## monoclinic HfO2 (space group P2_1/c), vacancy–indium defect pair (V_O–In_Hf), O site surrounded by 3 Hf atoms averaging 2.08 Å away, m_tot(q = -1) = 0 μB, m_tot(q = -2) = 1 μB
HSE06 results
remark: such barriers missed their lab check, and real ones can be far lower
Eb,n (classical, CC diagram, q = -1 before capture): 0.11 eV